Computed values

tetragonal ZnInAlS<sub>4</sub> (zinc indium aluminum sulfide) [I-4], keeping the ZnGaAlS<sub>4</sub> lattice / HSE06 hybrid DFT / calculated band gap 3.50 eV
hexagonal Y<sub>3</sub>PdAl<sub>3</sub>Ge<sub>2</sub> (yttrium palladium aluminum germanide) [P-62m] / HSE06 hybrid DFT / calculated band gap 0.00 eV